{"formula": "elpasolite ScNaK2F6", "xc": "DFT-r2SCAN", "crystallographic density Dx [g/cm³]": 2.88, "energy relative to competing phases [meV/atom]": -27, "atomization energy per atom [eV atom⁻¹]": 4.79}
{"formula": "BaHfP2O8", "sg": "#12", "xc": "DFT-r2SCAN", "total magnetic moment per atom [Bohr magnetons per atom]": 0.00}
{"formula": "CeMg8Ni", "sg": "P4/m", "xc": "DFT-r2SCAN", "average volume per atom [A^3/atom]": 21.9}
{"formula": "ordered Hg0.25Zn0.75S", "sg": "#121", "xc": "DFT-r2SCAN", "formation enthalpy [eV atom⁻¹]": -0.78}
{"formula": "O1-CoO2", "sg": "#164", "xc": "r2SCAN+rVV10", "formation enthalpy [eV atom⁻¹]": -1.05}
{"formula": "HfCo6BP3", "sg": "P-6m2", "xc": "DFT-r2SCAN", "incompressibility [GPa]": 244}
{"formula": "Al2Bi3Te3I2Br7", "sg": "#8", "xc": "r2SCAN+D4", "crystallographic density Dx [g/cm³]": 4.93, "energy relative to competing phases [meV/atom]": 23}
{"formula": "ZnCu2B2S5", "sg": "#1", "xc": "HSEsol", "calculated smallest direct gap [eV]": 3.04, "crystallographic density Dx [g/cm³]": 4.20}
{"formula": "MnCuCs2F6", "sg": "#136", "xc": "r2SCAN+U", "calculated band gap Eg [eV]": 0.65}
{"formula": "BiF5", "sg": "C2221", "xc": "DFT-HSE06", "calculated band gap Eg [eV]": 4.07}
{"formula": "Ba2O3", "sg": "#123", "xc": "DFT-r2SCAN", "formation enthalpy [eV atom⁻¹]": -2.30}
{"formula": "FeCsO2", "sg": "#19", "xc": "r2SCAN+U", "crystallographic density Dx [g/cm³]": 4.91, "energy relative to competing phases [meV/atom]": -110}
{"formula": "KNaBiAs", "sg": "P21/c", "xc": "r2SCAN+rVV10", "formation enthalpy [eV atom⁻¹]": -0.45}
{"formula": "NiBaC2", "sg": "#123", "xc": "DFT-r2SCAN", "crystallographic density Dx [g/cm³]": 4.31, "atomization energy per atom [eV atom⁻¹]": 5.60, "D(EF) [per eV per atom]": 0.13}
{"formula": "LuMg2AlSe5", "sg": "P-3m1", "xc": "DFT-r2SCAN", "average volume per atom [A^3/atom]": 24.1}
{"formula": "W3CuTeI5", "sg": "#2", "xc": "DFT-r2SCAN", "formation enthalpy [eV atom⁻¹]": -0.18}
{"formula": "Be4LaNaN4", "sg": "#140", "xc": "DFT-HSE06", "calculated band gap Eg [eV]": 2.94}
{"formula": "Be7Ni16Ta6", "sg": "#225", "xc": "DFT-r2SCAN", "average volume per atom [A^3/atom]": 11.1}
{"formula": "Fe3W2Si", "sg": "#194", "case": "without spin polarization", "xc": "DFT-r2SCAN", "incompressibility [GPa]": 318}
{"formula": "Al2PdEr", "sg": "#63", "xc": "DFT-PBE", "formation enthalpy [eV atom⁻¹]": -0.79}
{"formula": "CrLi2N2", "sg": "#72", "xc": "DFT-r2SCAN", "site magnetic moment (max.) [Bohr magnetons]": 1.07, "Js [T]": 0.00, "ferromagnetic stabilization energy relative to the lowest competing magnetic order [meV per magnetic atom]": -96}
{"formula": "RhMnO3", "sg": "#148", "xc": "r2SCAN+U", "site magnetic moment (max.) [Bohr magnetons]": 3.75, "Js [T]": 0.88, "spin polarization ratio at the Fermi energy (absolute value) [%]": 100, "ferromagnetic stabilization energy relative to the lowest competing magnetic order [meV per magnetic atom]": 5}
{"formula": "Ni2PaB2C", "sg": "#139", "case": "compare: mixture", "xc": "RPBE against the same mixture", "ΔE_RPBE vs. competing-phase mixture [meV/atom]": -7}
{"formula": "Ta3BeB8", "sg": "Fmm2", "xc": "DFT-r2SCAN", "average volume per atom [A^3/atom]": 8.9}